First-principles data

When C1 Cd1 N2 [R-3m, No. 166] (gap: HSE06, wavelength: 589, thickness: 500) is calculated with r2SCAN with independent particles and HSE06's gap, at long wavelengths, the long-wavelength refractive index (IPA) is 2.02 and the long-wavelength birefringence in the independent-particle approximation is 0.668.